Compound  Symmetry  Case  Method  Remark  dNN(H–Hf) at q = -4 [Å]  H off-site displacement, q = -4 [Å]
HfO2  Pca2_1  H substituting for O, on the 4a site with 4 Hf + 3 O neighbours at a mean 2.33 Å  hybrid DFT (HSE06)  this charge state isn't settled  1.94  1.51